Simulation summary

When substitutional Cd on the Ga site at a pure-edge threading dislocation (b = a) in GaN (gallium nitride) (space group P6$_{3}$mc) (Burgers vector 1/3⟨11-20⟩, line along [0001], glide plane (1-100), core structure: 8 ring, one defect per 10.4 Å of line) is calculated with HSE06 on r2SCAN geometries (remark: not checked against measurements), the lowest-formation-energy charge state in the dislocation core, E$_{F}$ at midgap is -1 e, the equilibrium charge state q in the bulk for E$_{F}$ = E$_{VBM}$ + E$_{g}$/2 is -1 e, the Fermi level above the bulk VBM at which the defect at the core changes between charge states 0 and -1 is 1.16 eV and the Fermi level above the bulk VBM at which the defect in the bulk changes between charge states 0 and -1 is 0.40 eV.

When a single interstitial Co atom in a-Ge$_{2}$As$_{3}$Se$_{5}$ (ε$_{F}$ = E$_{g}$/2, referenced to the VBM) is calculated with r²SCAN (remark: not checked against measurements; a learned potential made the glass; the guest binds to a flaw of the glass in some cells), the thermodynamically stable charge state is 1 e.

We ran HSE06 on r2SCAN geometries on He interstitial at the C-core 90° Shockley partial dislocation in SiC (silicon carbide) (space group F$\bar{4}$3m) (Burgers vector 1/6⟨112⟩, line along ⟨110⟩, glide plane (111), core structure: glide set, with the double-period reconstruction, one defect per 12.3 Å of line) (remark: not checked against measurements) and found that its lowest-formation-energy charge state in the dislocation core, E$_{F}$ at midgap is 0.00 e and its equilibrium charge state q in the bulk for E$_{F}$ = E$_{VBM}$ + E$_{g}$/2 is 0.00 e.

We ran HSE06 on r2SCAN geometries on Mn on In's site at the P core of the Lomer edge dislocation in InP (space group F-43m) (Burgers vector 1/2⟨110⟩, line along ⟨110⟩, glide plane (001), core structure: 5/7 ring, one defect per 16.7 Å of line) (remark: not checked against measurements; the crystal between the cell's cores is strongly sheared) and found that its lowest-formation-energy charge state in the dislocation core, E$_{F}$ at midgap is -1 e, its equilibrium charge state q in the bulk for E$_{F}$ = E$_{VBM}$ + E$_{g}$/2 is -1 e and its Fermi level above the bulk VBM at which the defect in the bulk changes between charge states 0 and -1 is 0.11 eV.

We ran r²SCAN on Ni_Ga substitutional defect at a 30° Shockley partial with P core in GaP (gallium phosphide) (space group F$\bar{4}$3m) (Burgers vector 1/6⟨112⟩, line along ⟨110⟩, glide plane (111), core structure: glide set, with its core atoms paired along the line, one defect per 15.4 Å of line) (remark: not checked against measurements) and found that its lowest-formation-energy charge state in the dislocation core, E$_{F}$ at midgap is -1 e, its equilibrium charge state q in the bulk for E$_{F}$ = E$_{VBM}$ + E$_{g}$/2 is -1 e, its Fermi level above the bulk VBM at which the defect in the bulk changes between charge states 0 and -1 is 0.47 eV and its Fermi level above the bulk VBM at which the defect in the bulk changes between charge states -1 and -2 is 1.31 eV.

When perfect 60° dislocation with an interstitial H at its core, in Si (silicon) (space group Fd$\bar{3}$m) (Burgers vector 1/2⟨110⟩, line along ⟨110⟩, glide plane (111), core structure: glide set, with a 5/7 ring and its core atoms paired along the line, one defect per 15.4 Å of line) is calculated with HSE06 on r2SCAN geometries (remark: not checked against measurements), the lowest-formation-energy charge state in the dislocation core, E$_{F}$ at midgap is 0.00 e, the equilibrium charge state q in the bulk for E$_{F}$ = E$_{VBM}$ + E$_{g}$/2 is 1 e, the Fermi level above the bulk VBM at which the defect at the core changes between charge states +1 and 0 is 0.46 eV and the Fermi level above the bulk VBM at which the defect in the bulk changes between charge states +1 and -1 is 0.81 eV.